DFT results

zinc aluminum tin nitride (ZnAl2SnN4) (I-4, #82) by MACE-MPA-0+D3(BJ) (machine-learned potential) → bulk modulus 178 GPa
Ti-Hf-Ga-Al compound TiHfGaAl (Pmmm, #47) by rMS-RPBEl → energy of formation -0.43 eV/atom
Hg8Se3Te5 (P3m1, #156) by PET-OMAD-S (machine-learned potential) → bulk modulus 43 GPa
Al-Co-Ru-Ni compound AlCoRuNi (Pmmm, #47) by r2SCAN (remark: doubtful) → bulk modulus 200 GPa
InAl2NP2 (Cm, #8) by PBEsol → lowest optical phonon at the zone centre (negative if imaginary) 89.42 cm⁻¹
Co-Ni compound Co5Ni (P4/mmm, #123) by PBEsol → volume 10.4 Å³/atom
In2Ga2BNP4 (Cm, #8) by PET-OMAD-S (machine-learned potential) → transverse speed of sound in a polycrystal 3.114 km/s, elastic Debye temperature 394.6 K
magnesium zinc oxide (MgZnO2) (I4_1/amd, #141) by PBEsol+U → theoretical band gap 3.28 eV; vs measured: Mg0.5Zn0.5O (alloy): band gap 4.5 eV (film)
Cs2Ag2HfSe3S (P1) by MACE-MPA-0 (machine-learned potential) → volume 32.7 Å³/atom
Sr-Ca-Cd-Ga compound SrCaCdGa (F-43m, #216) by HSE06 → density of states within about 0.2 eV of the Fermi level 0.502 states/eV per atom, mean Fermi velocity 7.803 10⁵ m/s, shear modulus (Hill average) 19.35 GPa, Young's modulus (Hill average) 48.22 GPa, elastic constant C11 45.38 GPa, elastic constant C12 24.76 GPa
Zr-Au-Cu-In compound ZrAuCuIn (F-43m, #216) by HSE06 → energy of formation -0.40 eV/atom
InAsO2 (R-3m, #166) by SCAN → density of states within about 0.2 eV of the Fermi level 0.139 states/eV per atom
Ta3VO10 (P1) by PET-OMat-S+D3(BJ) (machine-learned potential) → shear modulus (Hill average) 71.34 GPa, Young's modulus (Hill average) 179.9 GPa, highest zone-centre vibration of the computed cell 932.8 cm⁻¹, energy of mixing from Ta2O5 and V2O5 in the C2/c structure 12.24 meV/atom, Poisson's ratio (Hill average) 0.261, longitudinal speed of sound in a polycrystal 5.366 km/s
zinc tin nitride (ZnSnN2) (R3m, #160) by PBEsol → volume 13.5 Å³/atom
SrIn2 (Imma) by r2SCAN (remark: doubtful) → Drude plasma energy (mean over directions) 3.013 eV
NbZrW (Imma) by HSE06 → lowest optical phonon at the zone centre (negative if imaginary) 57.01 cm⁻¹
Pt-Ag compound Pt2Ag5 (C2/m, #12) by PET-OMat-S (machine-learned potential) → volume 17.0 Å³/atom
In2GaTe2Se (P-3m1, #164), biaxially strained by +3% in the (11-20) plane, cell otherwise fixed by optPBE-vdW → energy relative to the unstrained cell 12.57 meV/atom, mean in-plane stress, positive in tension 2.231 GPa
YScInN3 (I4mm), +1.6% biaxial strain in the (001) plane by r2SCAN (remark: doubtful: two programs disagree under PBEsol) → shortest distance from Sc to its first shell of neighbours 2.203 Å
Ni2Ga2Ge (P-3m1) by SevenNet-0 (machine-learned potential) → energy of formation -0.34 eV/atom
scandium germanide (Sc3Ge) (Pm-3m, #221) by mBEEF → volume 20.4 Å³/atom
gallium aluminum nitride (GaAl2N3) (I4/mmm, #139), biaxially strained by -2.4% in the (001) plane, cell otherwise fixed by r2SCAN → energy relative to the unstrained cell 21.57 meV/atom, mean in-plane stress, positive in tension -17.41 GPa
Hf2TeSe3 (Cm, #8) by r2SCAN+D3(BJ) → mean distance from Se to its 3 nearest neighbours 2.669 Å, mean distance from Te to its 3 nearest neighbours 2.877 Å
nickel molybdenum oxide (NiMoO3) (R-3, #148), -2% (0001) biaxial strain by PBEsol → lowest optical phonon at the zone centre (negative if imaginary) 96.49 cm⁻¹